First-principles data

According to r2SCAN, Ni as a dilute alloying solute in B$_{3}$Ru$_{2}$ in No. 194 has a solution energy of Ni on the Ru site of 0.86 eV, an E$_{sol}$(Ni_Ru) at the solubility limit of 1.29 eV, a volume change per Ni atom substituting for Ru of -2.3 Å3 and a solute–vacancy binding energy of Ni substituting for Ru of 0.32 eV.